ZrWC2 (P4/mmm, no. 123) by DFT (PBE) -> formation energy -0.36 eV per atom
Ge3C (P63mc) by DFT (PBE) -> formation energy 0.58 eV per atom